r2SCAN predicts that ordered Ta₀.₂₅Nb₀.₇₅NiPt in Pmm2, orthorhombic (remark: doubtful: it includes the strain energy of another functional's geometry) has an energy of mixing from NbNiPt and TaNiPt in the Pmmn structure of 0.295 meV/atom.